Relaxed structures from a DFT study of interstitial O near the interface of amorphous HfO2 on amorphous InGa3Zn2O8

They can include metastable forms and reference structures, such as a clean host or a free molecule. Learned potentials proposed many of the starting structures, and made any amorphous part.

A periodic cell (Ga30Hf40In10O161Zn20, charge +2), relaxed in r2SCAN:
261
Lattice="11 0 0 0 11 0 0 0 25.96" pbc="T T T"
O 6.307 8.38 0.023
Ga 0.858 4.857 0.192
O 0.609 1.331 0.374
Ga 1.813 9.351 0.552
O 4.528 5.74 0.726
O 4.308 10.972 0.668
O 0.503 8.075 0.857
O 3.448 8.444 0.91
Zn 4.757 1.886 0.962
O 10.271 5.845 0.969
In 9.741 2.409 1.096
O 7.667 9.951 1.347
O 1.839 5.497 1.68
O 7.189 5.849 1.703
Zn 7.263 0.832 1.75
Zn 7.083 7.947 1.784
In 9.795 9.79 1.842
O 1.049 10.363 1.943
Zn 5.714 4.555 2.042
Ga 1.402 1.278 2.125
O 6.222 2.588 2.136
Ga 4.508 9.746 2.095
O 3.155 2.008 2.161
Ga 0.533 6.761 2.287
O 8.989 7.776 2.345
O 0.592 3.012 2.407
O 9.318 0.829 2.492
O 8.899 3.707 2.536
Ga 8.912 5.592 2.522
In 3.491 6.735 2.457
Zn 2.622 3.821 2.691
O 5.25 8.053 2.853
O 5.798 0.033 3.019
O 1.738 7.837 3.174
O 4.265 4.831 3.353
O 3.358 10.149 3.482
Zn 7.551 2.891 3.607
O 10.603 5.783 3.572
Zn 4.083 0.997 3.67
Ga 1.514 9.648 3.733
Ga 0.178 4.049 3.919
O 10.323 9.588 3.991
O 1.171 0.721 4.074
O 8.186 5.997 4.292
In 10.088 0.747 4.534
In 9.067 7.899 4.516
Ga 6.743 10.589 4.522
O 1.92 4.26 4.575
Ga 5.476 7.802 4.708
O 7.109 8.821 4.71
O 3.541 6.831 4.827
O 8.049 0.851 5.025
O 10.247 2.919 5.042
O 6.676 3.488 5.144
O 3.724 1.957 5.231
Ga 3.535 4.966 5.153
Ga 7.263 5.135 5.585
O 1.637 9.287 5.6
O 5.925 6.366 5.734
In 1.954 1.2 5.985
Ga 2.788 7.972 6.037
O 5.878 0.149 6.054
Zn 5.14 2.777 6.176
O 4.593 8.616 6.353
O 9.729 7.838 6.492
O 10.832 0.261 6.601
Zn 0.021 9.251 6.69
Ga 7.479 0.984 6.838
Ga 10.47 3.289 6.824
O 4.134 4.408 6.829
Ga 4.749 10.273 7.184
O 1.136 2.626 7.282
O 10.498 5.053 7.295
O 7.923 5.168 7.337
Zn 5.722 7.186 7.42
O 3.054 10.997 7.39
O 6.35 2.229 7.621
O 9.133 2.22 7.62
O 2.071 7.294 7.587
Ga 9.152 6.556 7.683
O 8.322 10.647 7.899
Zn 1.02 5.729 8.052
Ga 9.948 0.517 8.264
O 7.398 7.59 8.377
In 7.743 3.519 8.69
Ga 4.283 4.532 8.737
O 0.38 9.73 8.704
O 5.789 10.318 8.714
Ga 2.177 10.247 8.839
O 4.602 6.527 8.852
Zn 1.883 2.428 8.97
Ga 7.484 9.345 9.032
O 3.859 2.727 9.215
Zn 5.526 1.396 9.255
O 10.216 6.86 9.265
Ga 2.915 7.266 9.288
O 3.52 9.081 9.336
O 2.406 5.278 9.397
O 6.053 4.513 9.626
O 2.076 0.649 9.997
O 9.917 0.885 10.097
O 7.224 1.93 10.103
Ga 10.802 8.593 10.133
In 6.356 6.548 10.216
O 8.979 9.207 10.326
O 8.887 4.121 10.483
O 1.532 7.73 10.496
O 0.996 2.957 10.631
Ga 4.761 9.767 10.595
Ga 9.581 5.843 10.726
O 6.36 8.762 10.684
O 4.929 0.551 10.945
Zn 0.557 0.443 11.135
Ga 8.318 0.807 11.083
Ga 1.756 4.59 11.056
In 3.411 1.893 11.268
O 8.131 6.751 11.319
Zn 7.158 3.417 11.501
O 0.13 5.313 11.6
O 3.391 3.973 11.675
O 4.905 6.634 11.734
O 0.444 9.562 11.849
Ga 7.959 8.674 11.898
In 10.216 3.069 12.003
O 3.775 9.127 12.187
Ga 1.922 8.3 12.271
O 7.738 10.57 12.329
O 8.276 2.06 12.518
Ga 4.545 5.06 12.521
O 10.917 1.196 12.804
O 6.089 4.12 12.839
O 10.466 7.323 12.797
O 2.818 0.934 12.995
O 2.19 6.517 12.969
Zn 5.348 7.987 13.047
O 1.222 3.659 13.309
O 9.655 8.215 13.434
O 7.201 8.039 13.481
Zn 10.436 10.272 13.475
O 9.708 4.285 13.669
Hf 0.388 5.498 13.761
Zn 3.445 10.226 13.764
Hf 7.398 0.817 14.11
Hf 1.459 1.876 14.126
O 1.994 8.677 14.248
O 4.357 5.333 14.392
O 5.684 2.091 14.671
Zn 8.337 6.945 14.665
Hf 3.133 6.952 14.837
O 8.943 10.71 14.755
Hf 5.861 4.093 14.943
O 4.807 8.132 14.891
O 0.574 10.976 15.092
O 6.07 10.671 15.249
O 8.392 2.188 15.328
O 7.491 5.161 15.285
O 1.679 5.582 15.387
O 10.153 6.005 15.42
O 2.884 2.427 15.512
O 0.133 2.435 15.632
O 3.312 10.617 15.624
Hf 9.294 4.052 15.725
Hf 9.893 0.912 16.11
Hf 4.567 1.105 16.101
Hf 1.473 9.532 16.218
O 7.782 7.752 16.338
Hf 6.106 8.947 16.455
O 2.567 7.69 16.677
O 10.913 8.151 16.711
O 5.542 4.045 16.932
Hf 1.791 3.104 17.14
O 10.959 4.23 17.087
Hf 0.671 6.277 17.061
O 5.339 7.245 17.466
O 10.206 10.447 17.494
O 5.913 1.278 17.595
O 8.448 4.44 17.552
Hf 6.851 5.791 17.761
Hf 9.111 8.562 17.769
O 7.517 9.844 17.806
O 9.451 1.911 17.88
O 3.498 2.037 17.901
O 2.198 10.114 17.936
O 2.181 4.916 18.033
O 4.976 9.748 18.01
O 1.018 1.808 18.45
Hf 3.616 8.177 18.473
Hf 5.3 2.966 18.748
O 8.187 6.959 18.765
Hf 9.982 3.736 18.88
O 10.712 5.869 18.887
O 1.608 7.608 19.043
Hf 6.384 0.016 19.217
Hf 10.046 0.489 19.248
Hf 2.663 0.591 19.31
O 6.013 4.937 19.337
O 10.097 8.541 19.559
O 3.798 6.57 19.708
O 6.905 2.194 19.774
Hf 1.736 5.703 19.929
O 4.618 0.985 19.985
O 3.224 9.509 20.138
O 8.341 10.863 20.119
O 8.759 4.602 20.187
O 0.754 10.89 20.181
O 0.665 3.963 20.277
O 4.238 3.5 20.414
O 9.818 2.163 20.454
Hf 9.44 6.557 20.453
Hf 0.937 8.864 20.561
O 6.137 9.806 20.946
O 2.345 1.718 21.101
Hf 4.73 5.384 21.154
Hf 7.63 3.285 21.306
O 0.379 6.852 21.29
O 8.067 7.745 21.358
Hf 0.526 2.362 21.53
O 2.634 5.617 21.741
Hf 8.088 9.687 21.821
O 6.623 4.933 21.945
Hf 4.36 9.093 21.869
Hf 4.208 2.054 21.975
O 5.3 7.223 22.026
O 10.271 9.537 21.953
O 2.269 8.476 22.177
O 9.112 5.692 22.435
O 4.201 0.008 22.52
O 6.227 2.172 22.501
O 4.23 4.004 22.886
Hf 7.225 6.695 22.936
O 8.7 2.83 22.964
O 0.458 3.524 23.132
Hf 1.615 6.794 23.083
O 0.423 0.969 23.22
O 7.206 8.731 23.516
O 8.658 10.805 23.516
Hf 10.659 10.191 23.769
Hf 9.629 4.421 23.902
O 3.155 1.749 24.029
O 0.303 8.23 23.985
O 4.287 8.956 24.023
Hf 7.098 2.198 24.404
O 3.1 6.381 24.407
O 0.304 5.816 24.529
O 5.794 5.976 24.457
Hf 3.91 10.894 24.557
O 6.056 0.327 24.677
Hf 1.254 2.204 24.661
O 8.495 6.532 24.712
Hf 4.127 4.488 24.776
O 1.913 10.305 24.96
O 8.015 3.914 25.092
Hf 7.485 9.978 25.153
Hf 4.627 7.469 25.341
O 5.413 3.011 25.399
Hf 10.177 7.373 25.412
O 10.659 3.507 25.538
O 2.319 3.842 25.472
O 9.579 9.428 25.534
Zn 7.183 5.485 25.8
O 8.173 1.25 25.925

A periodic cell (Ga30Hf40In10O161Zn20), relaxed in r2SCAN:
261
Lattice="11 0 0 0 11 0 0 0 25.96" pbc="T T T"
O 6.281 8.388 0.015
Ga 0.86 4.861 0.176
O 0.63 1.339 0.376
Ga 1.812 9.359 0.549
O 4.516 5.746 0.723
O 4.295 10.974 0.665
O 0.53 8.056 0.823
O 10.27 5.842 0.948
O 3.444 8.45 0.913
Zn 4.763 1.882 0.962
In 9.751 2.415 1.097
O 7.69 9.956 1.334
Zn 7.283 0.841 1.743
O 1.831 5.494 1.673
O 7.182 5.854 1.704
Zn 7.073 7.961 1.796
In 9.777 9.802 1.85
O 1.031 10.357 1.939
Zn 5.704 4.566 2.037
Ga 1.405 1.274 2.135
O 6.211 2.601 2.123
Ga 4.504 9.751 2.098
O 3.157 2.009 2.167
Ga 0.516 6.762 2.269
O 9.026 7.768 2.346
O 0.594 3.008 2.409
O 9.333 0.85 2.501
O 8.903 3.715 2.529
Ga 8.905 5.601 2.515
In 3.476 6.739 2.462
Zn 2.626 3.823 2.693
O 5.232 8.053 2.866
O 5.785 0.028 3.018
O 1.722 7.831 3.166
O 4.259 4.852 3.358
O 3.339 10.151 3.472
Zn 7.536 2.913 3.578
O 10.602 5.778 3.56
Zn 4.076 0.994 3.68
Ga 1.502 9.637 3.739
Ga 0.181 4.052 3.915
O 10.326 9.6 3.998
O 1.177 0.719 4.076
O 8.186 6.001 4.287
In 10.092 0.766 4.54
In 9.077 7.901 4.509
Ga 6.745 10.588 4.508
O 1.922 4.261 4.569
Ga 5.467 7.806 4.72
O 7.11 8.818 4.695
O 3.521 6.838 4.856
O 8.055 0.837 5.032
O 10.256 2.936 5.053
O 6.653 3.496 5.113
O 3.721 1.943 5.249
Ga 3.526 4.974 5.165
Ga 7.26 5.132 5.572
O 1.64 9.27 5.604
O 5.929 6.37 5.738
O 5.88 0.138 6.043
In 1.958 1.166 6.004
Ga 2.788 7.966 6.096
Zn 5.138 2.781 6.182
O 4.604 8.608 6.367
O 9.743 7.836 6.481
O 10.844 0.267 6.59
Zn 0.024 9.259 6.696
Ga 7.478 0.952 6.843
Ga 10.506 3.315 6.834
O 4.145 4.418 6.834
Ga 4.768 10.266 7.196
O 1.154 2.612 7.286
O 10.537 5.072 7.317
O 7.946 5.152 7.308
Zn 5.746 7.177 7.436
O 3.064 10.96 7.396
O 6.376 2.232 7.6
O 9.169 2.236 7.622
Ga 9.152 6.558 7.675
O 2.088 7.324 7.664
O 8.354 10.644 7.902
Zn 0.967 5.815 8.223
Ga 9.968 0.542 8.265
O 7.438 7.58 8.362
In 7.768 3.52 8.681
O 0.406 9.748 8.683
O 5.828 10.339 8.694
Ga 4.296 4.55 8.755
O 4.624 6.529 8.864
Ga 2.213 10.229 8.877
Zn 1.904 2.462 8.978
Ga 7.506 9.336 9.055
Zn 5.552 1.399 9.241
O 3.883 2.743 9.2
O 10.236 6.857 9.254
Ga 2.951 7.276 9.376
O 3.562 9.084 9.396
O 2.429 5.297 9.481
O 6.086 4.522 9.631
O 2.096 0.663 9.982
O 9.94 0.906 10.098
O 7.259 1.929 10.082
Ga 10.805 8.651 10.118
In 6.378 6.564 10.254
O 8.996 9.201 10.321
O 8.902 4.131 10.47
O 1.498 7.728 10.512
O 6.428 8.768 10.647
O 1.052 2.946 10.659
Ga 9.608 5.855 10.735
Ga 4.822 9.771 10.667
O 4.977 0.581 10.935
Ga 8.34 0.812 11.088
Zn 0.59 0.493 11.157
Ga 1.804 4.575 11.16
In 3.431 1.876 11.257
O 8.163 6.742 11.35
Zn 7.155 3.421 11.478
O 0.123 5.255 11.6
O 3.452 3.929 11.707
O 4.902 6.623 11.729
O 0.413 9.628 11.783
In 10.209 3.078 11.99
Ga 8.043 8.646 11.974
O 3.968 9.172 12.234
O 7.794 10.573 12.341
Ga 1.528 8.137 12.368
O 8.25 2.07 12.518
Ga 4.58 5.059 12.529
O 10.876 1.218 12.819
O 10.665 7.344 12.789
O 6.139 4.137 12.857
O 2.207 6.409 12.941
O 2.768 0.925 12.962
Zn 5.345 8.021 13.074
O 1.235 3.661 13.305
O 9.701 8.274 13.393
O 7.165 8.089 13.501
Zn 10.367 10.238 13.485
O 9.703 4.265 13.685
Zn 3.403 10.205 13.699
Hf 0.354 5.49 13.771
Hf 7.381 0.819 14.105
Hf 1.433 1.87 14.11
O 1.955 8.622 14.21
O 4.355 5.288 14.404
Zn 8.369 7.033 14.615
O 5.657 2.077 14.676
Hf 3.128 6.914 14.807
O 8.873 10.719 14.816
Hf 5.873 4.077 14.946
O 4.766 8.066 14.97
O 0.526 10.951 15.087
O 6.03 10.663 15.245
O 8.369 2.213 15.328
O 7.481 5.177 15.328
O 1.66 5.565 15.392
O 10.138 6.014 15.428
O 2.87 2.394 15.508
O 0.14 2.421 15.646
O 3.261 10.595 15.566
Hf 9.265 4.074 15.731
Hf 9.867 0.916 16.112
Hf 4.544 1.059 16.089
Hf 1.469 9.522 16.185
O 7.773 7.734 16.34
Hf 6.083 8.919 16.416
O 2.545 7.668 16.664
O 10.898 8.155 16.714
O 5.535 4.056 16.936
Hf 1.774 3.093 17.123
O 10.944 4.231 17.085
Hf 0.663 6.283 17.053
O 5.348 7.255 17.52
O 10.158 10.45 17.501
O 5.904 1.283 17.58
O 8.441 4.426 17.581
Hf 6.852 5.79 17.74
Hf 9.089 8.56 17.761
O 7.484 9.824 17.814
O 9.437 1.909 17.889
O 3.484 2.025 17.896
O 4.93 9.774 17.947
O 2.165 10.121 17.912
O 2.173 4.902 18.032
Hf 3.609 8.172 18.45
O 1.004 1.813 18.457
Hf 5.292 2.966 18.732
O 8.19 6.947 18.763
Hf 9.981 3.732 18.879
O 10.712 5.864 18.89
O 1.598 7.607 19.031
Hf 6.37 0.012 19.191
Hf 10.032 0.483 19.25
Hf 2.655 0.585 19.296
O 6.012 4.933 19.333
O 10.088 8.538 19.552
O 3.782 6.568 19.701
O 6.895 2.194 19.761
Hf 1.733 5.701 19.918
O 4.61 0.979 19.974
O 3.221 9.508 20.115
O 8.322 10.867 20.114
O 8.771 4.596 20.205
O 0.748 10.886 20.177
O 0.666 3.96 20.284
O 4.233 3.495 20.406
Hf 9.434 6.556 20.449
O 9.815 2.157 20.457
Hf 0.927 8.858 20.544
O 6.121 9.794 20.92
O 2.346 1.707 21.096
Hf 4.726 5.384 21.135
Hf 7.617 3.283 21.296
O 0.372 6.854 21.283
O 8.056 7.743 21.351
Hf 0.527 2.355 21.52
O 2.623 5.609 21.734
Hf 8.068 9.685 21.815
O 6.619 4.934 21.939
Hf 4.351 9.088 21.856
O 10.252 9.539 21.937
Hf 4.212 2.051 21.965
O 5.288 7.221 22.016
O 2.266 8.476 22.157
O 9.108 5.707 22.446
O 4.208 0.004 22.513
O 6.229 2.161 22.493
O 8.701 2.829 22.949
O 4.231 3.998 22.876
Hf 7.217 6.701 22.938
O 0.46 3.514 23.123
Hf 1.617 6.792 23.07
O 0.419 0.964 23.216
O 7.183 8.737 23.501
O 8.647 10.8 23.507
Hf 10.643 10.189 23.754
Hf 9.634 4.415 23.885
O 3.156 1.742 24.018
O 0.298 8.232 23.96
O 4.271 8.952 24.012
Hf 7.107 2.204 24.405
O 3.094 6.379 24.395
O 0.3 5.815 24.509
O 5.785 5.977 24.453
Hf 3.916 10.89 24.552
O 6.06 0.328 24.688
Hf 1.259 2.199 24.656
O 8.477 6.577 24.716
Hf 4.133 4.491 24.762
O 1.917 10.309 24.956
O 8.005 3.945 25.056
Hf 7.48 9.97 25.165
Hf 4.621 7.474 25.346
O 5.412 3.012 25.39
Hf 10.18 7.38 25.398
O 10.661 3.506 25.527
O 2.32 3.843 25.455
O 9.587 9.43 25.518
Zn 7.187 5.508 25.8
O 8.199 1.287 25.902

A periodic cell (Ga30Hf40In10O161Zn20, charge +1, net moment 1 μB), relaxed in r2SCAN:
261
Lattice="11 0 0 0 11 0 0 0 25.96" pbc="T T T"
O 6.287 8.391 0.013
Ga 0.86 4.861 0.191
O 0.62 1.336 0.369
Ga 1.813 9.359 0.55
O 4.518 5.744 0.728
O 4.29 10.976 0.666
O 0.529 8.06 0.835
O 3.444 8.449 0.917
Zn 4.767 1.883 0.968
O 10.272 5.842 0.958
In 9.743 2.421 1.092
O 7.693 9.956 1.337
Zn 7.285 0.842 1.743
O 1.831 5.502 1.686
O 7.183 5.853 1.709
Zn 7.077 7.962 1.791
In 9.78 9.804 1.844
O 1.034 10.364 1.939
Zn 5.708 4.561 2.039
Ga 1.401 1.281 2.12
O 6.216 2.6 2.135
Ga 4.502 9.751 2.096
O 3.154 2.009 2.16
Ga 0.516 6.771 2.282
O 9.027 7.77 2.348
O 0.597 3.018 2.395
O 9.336 0.852 2.494
O 8.913 3.72 2.542
Ga 8.905 5.606 2.519
In 3.477 6.739 2.459
Zn 2.619 3.821 2.69
O 5.238 8.054 2.858
O 5.781 0.028 3.006
O 1.719 7.841 3.182
O 4.255 4.836 3.356
O 3.343 10.152 3.48
Zn 7.544 2.908 3.587
O 10.598 5.787 3.571
Zn 4.077 0.997 3.669
Ga 1.502 9.655 3.732
Ga 0.166 4.053 3.899
O 10.32 9.608 4.003
O 1.171 0.734 4.071
O 8.182 6.01 4.296
In 10.085 0.763 4.527
In 9.074 7.907 4.506
Ga 6.739 10.589 4.494
O 1.904 4.255 4.58
Ga 5.476 7.804 4.706
O 7.108 8.824 4.706
O 3.53 6.831 4.826
O 8.042 0.852 5.01
O 10.245 2.927 5.037
O 6.682 3.494 5.141
Ga 3.518 4.966 5.148
O 3.721 1.981 5.219
Ga 7.259 5.144 5.582
O 1.632 9.298 5.601
O 5.916 6.37 5.736
O 5.859 0.158 6.018
In 1.949 1.241 5.976
Ga 2.777 7.978 6.026
Zn 5.136 2.798 6.163
O 4.583 8.621 6.345
O 9.725 7.856 6.488
O 10.835 0.287 6.6
Zn 0.012 9.276 6.679
Ga 7.451 0.987 6.809
Ga 10.464 3.311 6.814
O 4.123 4.42 6.83
Ga 4.736 10.288 7.157
O 1.132 2.658 7.282
O 10.495 5.076 7.28
O 7.923 5.173 7.333
O 3.048 0.026 7.38
Zn 5.701 7.189 7.421
O 6.339 2.232 7.607
O 9.129 2.246 7.612
O 2.072 7.294 7.579
Ga 9.148 6.57 7.67
O 8.318 10.664 7.863
Zn 1.031 5.726 8.03
Ga 9.93 0.551 8.244
O 7.391 7.595 8.358
In 7.727 3.521 8.678
Ga 4.267 4.538 8.74
O 0.388 9.734 8.69
O 5.788 10.335 8.671
Ga 2.174 10.281 8.831
O 4.594 6.539 8.865
Zn 1.86 2.463 8.982
Ga 7.463 9.362 8.981
Zn 5.512 1.384 9.239
O 3.847 2.732 9.214
O 10.213 6.87 9.256
Ga 2.906 7.281 9.282
O 3.505 9.101 9.329
O 2.399 5.279 9.388
O 6.046 4.519 9.614
O 2.05 0.68 9.995
O 9.905 0.897 10.079
O 7.206 1.94 10.092
Ga 10.8 8.607 10.108
In 6.361 6.544 10.216
O 8.953 9.229 10.284
O 8.881 4.118 10.475
O 1.529 7.706 10.496
O 0.939 3.022 10.609
O 6.332 8.764 10.635
Ga 4.721 9.752 10.626
Ga 9.584 5.827 10.698
O 4.91 0.541 10.929
Zn 0.531 0.417 11.123
Ga 8.309 0.826 11.066
Ga 1.734 4.63 11.061
In 3.409 1.899 11.268
O 8.161 6.771 11.307
Zn 7.15 3.416 11.496
O 0.118 5.384 11.638
O 3.374 3.982 11.657
O 4.944 6.621 11.758
Ga 7.891 8.712 11.822
O 0.402 9.54 11.803
In 10.211 3.059 12.011
O 3.758 9.103 12.188
Ga 1.888 8.262 12.281
O 7.716 10.591 12.301
O 8.274 2.064 12.512
Ga 4.526 5.053 12.529
O 10.919 1.183 12.793
O 6.066 4.091 12.833
O 2.822 0.92 12.987
O 2.223 6.473 12.978
O 10.701 7.397 13.104
Zn 5.404 7.946 13.094
O 1.24 3.612 13.293
O 7.278 8.105 13.443
Zn 10.421 10.273 13.482
O 9.722 4.265 13.681
Hf 0.427 5.421 13.809
O 9.88 8.196 13.77
Zn 3.446 10.2 13.758
Hf 7.383 0.81 14.108
Hf 1.456 1.831 14.134
O 2.005 8.659 14.248
O 4.377 5.315 14.405
Zn 8.289 6.935 14.644
O 5.669 2.075 14.676
Hf 3.15 6.94 14.845
O 8.912 10.713 14.766
Hf 5.879 4.075 14.942
O 4.817 8.098 14.925
O 0.564 10.964 15.095
O 6.055 10.658 15.25
O 8.366 2.185 15.33
O 7.511 5.15 15.261
O 1.727 5.533 15.418
O 2.872 2.4 15.518
O 10.204 5.936 15.468
O 0.102 2.433 15.609
O 3.297 10.606 15.615
Hf 9.306 4.029 15.743
Hf 9.875 0.902 16.109
Hf 4.564 1.082 16.107
Hf 1.469 9.514 16.223
O 7.778 7.729 16.339
Hf 6.104 8.934 16.463
O 2.566 7.678 16.683
O 10.916 8.126 16.713
O 5.559 4.047 16.933
O 10.974 4.189 17.123
Hf 0.679 6.248 17.068
Hf 1.8 3.092 17.151
O 5.348 7.243 17.498
O 10.211 10.431 17.485
O 5.921 1.273 17.592
O 8.45 4.43 17.558
Hf 6.852 5.783 17.773
Hf 9.114 8.544 17.764
O 7.521 9.83 17.808
O 9.448 1.894 17.882
O 3.509 2.028 17.906
O 2.196 10.102 17.934
O 4.968 9.754 18
O 2.196 4.898 18.052
O 1.028 1.778 18.441
Hf 3.617 8.167 18.481
Hf 5.308 2.959 18.75
O 8.194 6.949 18.769
Hf 9.981 3.719 18.896
O 10.714 5.861 18.892
O 1.61 7.603 19.05
Hf 6.39 0.012 19.217
Hf 10.053 0.467 19.245
Hf 2.673 0.576 19.314
O 6.022 4.927 19.346
O 10.099 8.541 19.554
O 3.796 6.563 19.717
O 6.913 2.191 19.77
Hf 1.738 5.697 19.937
O 4.629 0.981 19.983
O 3.232 9.509 20.137
O 8.343 10.859 20.117
O 8.766 4.595 20.202
O 0.762 10.881 20.185
O 0.669 3.949 20.276
O 9.834 2.142 20.447
O 4.249 3.493 20.419
Hf 9.44 6.552 20.461
Hf 0.937 8.855 20.565
O 6.138 9.801 20.939
O 2.355 1.71 21.096
Hf 4.724 5.381 21.166
Hf 7.615 3.288 21.312
O 0.376 6.847 21.291
O 8.066 7.742 21.356
Hf 0.533 2.346 21.529
O 2.625 5.602 21.748
Hf 8.087 9.684 21.826
Hf 4.363 9.09 21.874
O 10.271 9.533 21.947
Hf 4.215 2.055 21.984
O 6.621 4.936 21.953
O 5.296 7.222 22.028
O 2.274 8.469 22.17
O 9.112 5.702 22.444
O 4.212 0.008 22.521
O 6.232 2.164 22.5
O 4.235 4.002 22.89
Hf 7.224 6.704 22.947
O 8.707 2.83 22.953
O 0.463 3.518 23.123
Hf 1.62 6.788 23.087
O 0.429 0.965 23.217
O 7.196 8.737 23.507
O 8.662 10.799 23.514
Hf 10.66 10.189 23.767
Hf 9.637 4.418 23.893
O 3.159 1.748 24.023
O 0.306 8.229 23.973
O 4.276 8.956 24.021
Hf 7.108 2.204 24.413
O 3.1 6.379 24.404
O 0.303 5.814 24.52
O 5.791 5.978 24.461
Hf 3.916 10.894 24.559
O 6.061 0.329 24.691
Hf 1.259 2.207 24.659
O 8.488 6.564 24.717
Hf 4.135 4.492 24.78
O 1.913 10.307 24.955
O 8.014 3.938 25.069
Hf 7.487 9.975 25.169
O 5.417 3.013 25.401
Hf 10.183 7.378 25.408
Hf 4.629 7.475 25.351
O 10.664 3.509 25.53
O 2.321 3.845 25.471
O 9.593 9.429 25.525
Zn 7.192 5.503 25.805
O 8.2 1.281 25.903
